According to ωB97X-D3(BJ), gaseous WCl3(OH) (name: trichloro(hydroxo)tungsten) has a widest Cl–W–O angle of 114 °.